Calculated properties

crystal & symmetry & system & method & calculated band gap [eV] & lab value \\
\hline
tetragonal Y2O2Te & I4/mmm, tetragonal & biaxially strained by +1.6% in the (110) plane & hybrid DFT (HSE06) & 1.6 & - \\
tetragonal V2YLaO8 & I-4, tetragonal & biaxially strained by -3% in the (100) plane & hybrid DFT (HSE06) & 4.3 & - \\
high-temperature tetragonal NbPO5 & - & biaxially strained by -0.8% in the (100) plane & hybrid DFT (HSE06) & 5.0 & - \\
trigonal TlCdCsCl6 & P312, trigonal & biaxially strained by -1.5% in the (0001) plane & r2SCAN50+SOC & 6.5 & - \\
alpha-Ca & - & - & WC & 0.0 & band gap 0 eV (fcc, a metal, no gap) \\
triclinic AlInLi2SeS3 & P1, triclinic & biaxially strained by -0.8% in the (001) plane & mBJ & 3.8 & - \\
tetragonal Al3ZnBa & I4mm, tetragonal & - & hybrid DFT (HSE06) & 0.0 & - \\
Hf2ZrSSe5 & Cm & -2% biaxial strain in the (001) plane & DD-r2SCANH & 1.0 & - \\